DFT results

Crystal & Space group & System & Theory & Remark & Result \\
\hline
monoclinic ordered Hf$_{0.5}$Zr$_{0.5}$O$_2$ & Pc & pair made of fluorine at the oxygen position and a missing oxygen atom, polar orthorhombic phase, Hf and Zr in alternate (001) planes, charge 0, spin 1/2, on the O site with 2 Hf and 1 Zr at a mean 2.11 Å and the O site with 2 Hf and 2 Zr at a mean 2.19 Å, about C1 symmetry, nucleus: Zr with 6 O at 2.05 to 2.27 Å, 3.53 Å from the atom with the most spin & DD-PBE0 on HSE06 geometries & - & Voronoi spin population of the atom 0.127 electrons \\
alpha-Ga$_2$O$_3$ & R$\bar{3}$c & phosphorus at the oxygen position, charge -1, no free-carrier scattering, 1e20 defects/cm³, averaged over directions & HSE06 (partly with r2SCAN force constants) + T-matrix and Boltzmann transport & the same calculation in r2SCAN missed its lab check on dopants that give free carriers; the defect's scattering is probably a little low & lattice thermal conductivity at 300 K with a boundary scattering length of 20 nm 4.85 W/mK; lattice thermal conductivity at 300 K with a boundary scattering length of 100 nm 6.84 W/mK; lattice thermal conductivity at 300 K with a boundary scattering length of 1000 nm 9.56 W/mK \\
non-crystalline In–Ga–Zn oxide with [In]:[Ga]:[Zn] = 3:1:1 & - & O atom (bonded to 3 In; 3.25 Å from the defect) at an O vacancy (charge 0; the missing O was bonded to 2 In and 1 Ga; nearest metals Ga at 1.6 Å, In at 1.9 Å, In at 2.6 Å, In at 3.5 Å and In at 3.7 Å) & DFT (r2SCAN) & such values missed their lab check; a learned potential made the glass; it may ionize in a larger cell & ¹⁷O quadrupole coupling constant (C_Q) 4.09 MHz; η (EFG) 0.55 \\
bare Ru(0001) & - & C atom (in C8H8O2Ru; bonded to H, 2 C and Ru; one of 4 alike) of reacted tricarbonyl(1,3-cyclohexadiene)ruthenium (split into C8H8O2Ru (on Ru) and CO (on Ru)), coverage 0.99 per nm² & r2SCAN on r2SCAN+rVV10 geometries & other products may be lower & atoms-in-molecules (AIM) charge on C in the ground state -0.13 e; difference between the highest and lowest initial-state C 1s shifts of like atoms 0.20 eV \\